Calculations on Hf2TiSe4S2 (No. 2) with optB86b-vdW (remark: doubtful: it includes the strain energy of another functional's geometry) yield a ΔE_mix vs. R-3 Hf2TiSe6 and R-3 Hf2TiS6 of 1.486 meV atom⁻¹.